Simulation summary

- BaCaZn [P4/mmm]: PET-OMAD-S (machine-learned potential) mean atomic volume 34.3 Å3/atom
- rubidium copper trifluoride, thin (100)-oriented layer, about 12 Å thick, with hydrogen in place of the outermost fluorine: HSE max. atomic spin moment ms 0.835 Bohr magnetons
- (0001) SnGa2Au2 surface [P63/mmc, #194], d_slab = 19.1 Å: r²SCAN WF 4.18 eV
- In3Ir [P42/mnm, #136], Ge(In) defect (8-fold site), substitution level 1/24: HSE electronic density of states near the Fermi level (within about 0.4 eV) 0.234 states/eV per atom
- BaSrF2 [R-3m], (11-20) surface, 8.8 Å film: GGA-PBEsol surface energy 0.38 J/m2
- La2Ca4As3O2 [I4/mmm, #139], neutral H(i) defect, 44-atom supercell, referenced to the pure elements: vdW-DF-C09 (remark: doubtful: it includes the strain energy of another functional's geometry) energy of formation -0.84 eV
- ordered InAs0.875Sb0.125 [R3, #146], neutral As(In) defect (site 1 of 4), periodic cell with 32 atoms: HSE computed widest DOS gap near the Fermi level EF 0.420 eV, computed occupied-unoccupied gap 0.420 eV
- FrMnCl3 [P63/mmc]: DD-RSH-CAM computed widest DOS gap near the Fermi level EF 7.128 eV, computed occupied-unoccupied gap 7.128 eV, max. atomic spin moment ms 4.670 Bohr magnetons
- FeSc2C2 [C2/m, #12]: r²SCAN mean atomic volume 13.2 Å3/atom
- epsilon-nickel nitride, Pt(Ni) defect, substitution level 1/18: r2SCAN-L (remark: doubtful: it includes the strain energy of another functional's geometry) substitution energy E_sub 0.93 eV
- SnPbLa2O6 [R3, #146], P(O) defect (3-fold site), substitution level 1/24: r2SCAN+rVV10 substitution energy E_sub 4.90 eV
- (100) BiZnBaSb surface [I4/mmm, #139], d_slab = 9.1 Å: GGA-PBEsol WF 3.62 eV
- Pd2Ge [P31m], As substituting for Pd (11-fold site), 1 in 18: WC electronic density of states near the Fermi level (within about 0.4 eV) 0.245 states/eV per atom
- PtHf3S8 [P2/m, #10], 2D sheet, N = 2 layers: HSE12 EA 4.77 eV
- Ir4Fe3InO14 [R-3m, #166]: PET-OMat-S (machine-learned potential) (remark: not the ground state; doubtful: the cell and its end members may not have kept one structure) alloy formation enthalpy from the Fd-3m parent compounds In2Ir2O7 and Fe2Ir2O7 3.463 meV atom⁻¹
- BaKSb [P63/mmc, #194]: GGA-PBEsol (remark: without LO-TO splitting) highest optical phonon frequency at Γ 134 cm⁻¹
- Ti3AuC [Pm-3m], neutral Au interstitial, 40-atom cell, from the pure elements: r²SCAN energy of formation 3.51 eV
- Cd7S4Se2Te [R3m, #160], neutral V(Se) defect (site 2 of 2), periodic cell with 42 atoms: HISS+SOC computed widest DOS gap near the Fermi level EF 0.737 eV, computed occupied-unoccupied gap 0.737 eV
- PoSe [P4/mmm, #123]: PBEsol+SOC electronic density of states near the Fermi level (within about 0.4 eV) 0.651 states/eV per atom
- CuNbHfSi2 [C2/m, #12], W(Nb) defect, substitution level 1/6: GGA-PBEsol electronic density of states near the Fermi level (within about 0.4 eV) 0.308 states/eV per atom
- MgScPt4Si2 [Amm2], neutral Sc-on-Pt antisite (site 1 of 2), 24-atom cell: HSEsol electronic density of states near the Fermi level (within about 0.4 eV) 0.294 states/eV per atom
- (11-20) LiNbO3-type ULiO3 surface, d_slab = 10.8 Å: CHGNet 0.3.0 (machine-learned potential) surface energy 0.74 J/m2
- CoTeMoO6, neutral V(O) defect (1-fold site) in a sheet, periodic cell with 36 atoms: GGA-PBEsol (remark: not the ground state) net spin magnetization integrated over the cell 10 Bohr magnetons, max. atomic spin moment ms 2.429 Bohr magnetons
- CoPS [Pmn21]: HLE16 computed electronic band gap 0.00 eV [measured: CoPS (pyrite-type derivative, tetragonal): band gap 0.4 eV (298 K)]